Formula & Space group & System & Functional & Result & experimental value \\
\hline
SnS2 & Fd-3m & +2.4% shear strain between [001] and [110] & HLE16 & computed band gap 1.82 eV & unstrained SnS2 (CdI2 type, berndtite, P-3m1): band gap = 2.2 eV \\
orthorhombic Mg$_3$Y$_2$Co$_2$ & Cmmm & under +1.2% shear between [100] and [010] & r2SCAN & mean distance to the nearest neighbour 2.725 Å; shortest distance from Co to its first shell of neighbours 2.215 Å; longest distance from Co to its first shell of neighbours 2.227 Å & - \\
orthorhombic Pb$_2$Mg$_6$Se$_4$Te$_3$S & Fmm2 & -2% equibiaxial strain in (001) & r2SCAN & energy relative to the unstrained cell 2.752 meV/atom; mean in-plane stress, positive in tension -0.713 GPa & - \\
monoclinic PS$_3$F & Pc & +3.6% (100) biaxial strain, out-of-plane dimension fixed & rev-vdW-DF2 & hole mass (harmonic mean over directions) 1.220 m_e; energy relative to the unstrained cell 4.283 meV/atom; mean in-plane stress, positive in tension 0.740 GPa & - \\
hexagonal Nb$_3$Ag$_2$ & P6$_3$/mmc & - & HSE06 & computed band gap 0.00 eV & - \\
orthorhombic SrCuO$_2$ & - & under 5 GPa pressure & PBEsol+DMFT & largest lasting moment of a d shell in the paramagnet 0.791 μB; largest instantaneous moment of a d shell 0.920 μB & - \\
BiSc3O6 & R-3 & on the lattice of YSc3O6 & r²SCAN0 & computed band gap 5.06 eV & - \\
Zr2PtNiSi4 & Cmc21 & - & PBEsol & volume 15.5 Å³ per atom & - \\
CaFeOTe & P21/m & -2% biaxial strain in the (001) plane & PBEsol+DMFT & largest lasting moment of a d shell in the paramagnet 3.759 μB; largest instantaneous moment of a d shell 3.795 μB & - \\
cubic ScNi$_2$Cd & Fm$\bar{3}$m & lattice parameters set to ScPd$_2$Cd values & PBEsol & elastic constant C44 38.12 GPa; largest spin moment on one atom 0.000 μB; Poisson's ratio (Hill average) 0.333; longitudinal speed of sound in a polycrystal 3.746 km/s; transverse speed of sound in a polycrystal 1.874 km/s; elastic Debye temperature 244.0 K & - \\
trigonal ScGeIO$_6$ & P312 & lattice parameters set to ScPbIO$_6$ values & MS-B86bl & onset of strong absorption (10 per μm) 2.880 eV; reflectance at 589 nm 18.47 %; refractive index at 589 nm 2.506; extinction coefficient at 589 nm 0.051; refractive index at 193 nm 1.675; extinction coefficient at 193 nm 1.200 & - \\
tetragonal La$_2$Rh$_4$CoBi$_3$ & P$\bar{4}$m2 & - & PBEsol & density of states within about 0.2 eV of the Fermi level 0.816 states/eV per atom; shear modulus (Hill average) 28.06 GPa; Young's modulus (Hill average) 78.06 GPa; elastic constant C11 153.8 GPa; elastic constant C12 82.13 GPa; elastic constant C13 112.8 GPa & - \\
PtLi8 & I4/mmm & - & WC & density of states within about 0.2 eV of the Fermi level 0.392 states/eV per atom & - \\
tetragonal NbMnGa & I4mm & lattice parameters set to VMnGa values & HSE06 & density of states within about 0.2 eV of the Fermi level 0.546 states/eV per atom; mean Fermi velocity 4.461 10⁵ m/s & - \\
alpha-quartz SiO$_2$ & - & - & LDA & computed band gap 5.75 eV & band gap = 9.0 eV (quartz, approximate) \\
tetragonal Zn$_2$Hg$_3$Te$_5$ & I$\bar{4}$m2 & lattice parameters set to Cd$_2$Hg$_3$Te$_5$ values & PBEsol & mean distance to the nearest neighbour 2.790 Å; mean distance from the Zn site to its 4 nearest neighbours 2.733 Å & - \\
hexagonal Mg$_3$La$_3$Pt$_2$Zn & P$\bar{6}$2m & - & r2SCAN & computed band gap 0.00 eV & - \\
Na3AuTe2 & I4_132, #214 & - & MACE-MPA-0 (machine-learned potential) & volume 31.1 Å³ per atom & - \\
trigonal Ga$_2$AlN$_3$ & P3m1 & - & r2SCAN & volume 11.1 Å³ per atom & - \\
tetragonal Y$_2$Cu$_2$In & P4/mbm & uniaxial [110] strain of +1.6% & SG4 & volume 20.6 Å³ per atom & - \\
RuIr6Ni & P4/mmm & - & PBEsol & bulk modulus 361 GPa & - \\
rhombohedral InGa$_4$N$_2$As$_3$ & R3m & uniaxial [11$\bar{2}$0] strain of -1.2% & HSE06 & computed band gap 0.00 eV & - \\
trigonal Nb$_2$ZrSeTe$_5$ & P3m1 & +2.4% (0001) biaxial strain, out-of-plane dimension fixed & r²SCAN+D3(BJ) & density of states within about 0.2 eV of the Fermi level 0.653 states/eV per atom; mean in-plane stress, positive in tension 2.476 GPa & - \\
O1-NiO$_2$ & P$\bar{3}$m1 & - & r²SCAN+rVV10 & lattice constant a 2.772 Å; density 5.221 g/cm³; mean distance to the nearest neighbour 1.856 Å; shortest distance from Ni to another atom 1.856 Å & - \\
Tl2CdZnF6 & Fm-3m & - & PBEsol & volume 15.3 Å³ per atom & - \\
trigonal Cu$_2$HfP$_2$ & P$\bar{3}$m1 & -0.5% equibiaxial strain in (0001) & TM & computed band gap 0.00 eV & - \\
rhombohedral CrSnS$_2$ & R$\bar{3}$m & 120° spiral magnetic order & HSE06 & density of states within about 0.4 eV of the Fermi level 0.184 states/eV per atom; largest spin moment on one atom 2.731 μB; energy relative to the parallel start -1.189 meV per Cr atom & - \\
hexagonal BiCl$_5$ & P6$_3$/mmc & - & rev-vdW-DF2 & volume 31.8 Å³ per atom & - \\
tetragonal La$_3$SnN$_2$ & I4/mmm & under 1 GPa pressure & PBEsol & density of states within about 0.2 eV of the Fermi level 0.582 states/eV per atom & - \\
trigonal In$_3$AsSb$_2$ & P$\bar{3}$m1 & uniaxial [0001] strain of +0.8% & PET-OMAD-S (machine-learned potential) & volume 25.8 Å³ per atom & - \\
CdNi4Ga3 & R-3m & - & MACE-MPA-0 (machine-learned potential) & formation energy -0.26 eV per atom & - \\
monoclinic Sc$_2$Bi$_2$Sb$_2$Te$_9$ & Cm & under 1 GPa pressure & r²SCAN+D3(BJ) & volume 31.9 Å³ per atom & - \\